Computed values

ωB97X run on monoclinic K₂Li₂PbO₄ in C2/m finished: calculated band gap = 7.88 eV